DFT results

formula	method	shortest bond from adsorbate Ni to surface Al [Å]	shortest bond from adsorbate Ni to surface Ni [Å]	shortest bond from adsorbate C to surface Al [Å]	shortest bond from adsorbate Cl to surface Al [Å]	Ni-C bond length within the adsorbate [Å]	C-H bond length within the adsorbate [Å]
Ni(CH3)Cl* on Al/Ni-terminated NiAl(110)	rev-vdW-DF2	2.41	2.48	2.32	2.34	1.92	1.11